DFT results

According to transition-state theory on HSE06-D3(BJ)//r2SCAN+rVV10, the ligand transfer F* + NbCl5 → Cl* + NbFCl4, which hands Cl to a top Si atom (originally bonded to 3 O and 1 F) on α-cristobalite SiO2(101) with 4.9 × 10¹⁴ F atoms per cm² (1.63 nm² cell) (remark: r2SCAN+rVV10 missed its lab check on barriers; a higher saddle may lie on the way) has a log10 of the pseudo-first-order rate constant in s⁻¹ per free site, from the gas at 1 Torr and 150 °C of -8.0, a log10 of the pseudo-first-order rate constant in s⁻¹ per free site, from the gas at 1 Torr and 250 °C of -6.5, a log10 of the pseudo-first-order rate constant in s⁻¹ per free site, from the gas at 1 Torr and 350 °C of -5.5, a log10 k (k in s⁻¹) at 150 °C, starting from the adsorbed state of -1.1, a log10 k (k in s⁻¹) at 250 °C, starting from the adsorbed state of 1.3 and a log10 k (k in s⁻¹) at 350 °C, starting from the adsorbed state of 3.0. At the transition-state theory on RPBE//r2SCAN+rVV10 level, the reaction SiCl2(g) + H* → SiHCl2* (insertion in a surface bond) at a surface Ge atom next to Si on H-passivated Si(001)-(2×1) (2.36 nm² cell) (remark: not checked against measurements) shows a lg(r/s⁻¹) per free surface site, gas → TS, 1 Torr, 400 °C of -4.8, a lg(r/s⁻¹) per free surface site, gas → TS, 1 Torr, 600 °C of -3.3, a lg(r/s⁻¹) per free surface site, gas → TS, 1 Torr, 800 °C of -2.3 and a lg(r/s⁻¹) per free surface site, gas → TS, 1 Torr, 1000 °C of -1.6.